With scalar-relativistic ωB97M-V, we obtain for an isolated pair of neutral In and Ir atoms (lowest electronic state found, relative to the separate atoms) (remark: not checked against measurements) a pair potential V(r) at r = 0.4 Å of 8292.5 eV, a pair potential V(r) at r = 0.45 Å of 5752.1 eV, a pair potential V(r) at r = 0.5 Å of 4118.0 eV, a pair potential V(r) at r = 0.6 Å of 2262.0 eV, a pair potential V(r) at r = 0.7 Å of 1296.5 eV and a pair potential V(r) at r = 0.8 Å of 760.7 eV.